Calculated properties

compound, symmetry, case, method, remark, result
Ba8Pt2Pd3, C2/m, -, DFT (PBEsol), -, D(E) averaged from about 0.4 eV below to about 0.4 eV above EF 0.519 states/eV per atom
Fe-Co-Ni compound Fe3CoNi4, "R3m, no. 160", "Cu_Ni defect (site 3 of 4), 25% Cu", rVV10, -, D(E) averaged from about 0.4 eV below to about 0.4 eV above EF 1.217 states/eV per atom; spin polarization near the Fermi level -14.74 %; total spin moment ms of the cell 9.112 Bohr magnetons; largest atomic spin magnetic moment 2.406 Bohr magnetons
Ti8SiC3, "R-3m, no. 166", "Ta_Ti defect (3-fold site), 1 in 16", r2SCAN+SOC, -, D(E) averaged from about 0.4 eV below to about 0.4 eV above EF 0.666 states/eV per atom
Sr2ScZrO6 (strontium scandium zirconium oxide), "P2_1/c, no. 14", -, AM05, -, D(E) averaged from about 0.4 eV below to about 0.4 eV above EF 0.872 states/eV per atom
Nb-Ru-Cu compound Nb3Ru4Cu, "I4/mmm, no. 139", "neutral V_Nb defect (8-fold site), 32-atom cell", GAM, -, D(E) averaged from about 0.4 eV below to about 0.4 eV above EF 0.617 states/eV per atom
Y3Au2Ga, P4/mmm, -, DFT (PBEsol), -, D(E) averaged from about 0.4 eV below to about 0.4 eV above EF 0.663 states/eV per atom
Ti-In-Bi compound Ti6InBi, "Pm-3, no. 200", "neutral V_In defect, 32-atom cell", r2SCAN+D3(BJ)-ATM, -, D(E) averaged from about 0.4 eV below to about 0.4 eV above EF 1.450 states/eV per atom
CaPdZn2Ge (calcium palladium zinc germanide), "C2, no. 5", "Au_Zn defect (5-fold site), 1 in 10", DFT (PBEsol), doubtful: it relaxed to a cell whose proportions differ from the given one's by over 8%, D(E) averaged from about 0.4 eV below to about 0.4 eV above EF 0.464 states/eV per atom